{"formula": "cubic perovskite BaFeO3", "case": "Ta_Ba center, 1 out of 8", "xc": "HSE", "remark": "doubtful", "total magnetization of the cell [μ_B]": 35}
{"formula": "CsKNa2Te2", "sg": "C2/m", "case": "Pb substituting for Na, 1 in 8", "xc": "N12", "total magnetization of the cell [μ_B]": 0.925, "largest atomic spin magnetic moment [μ_B]": 0.235}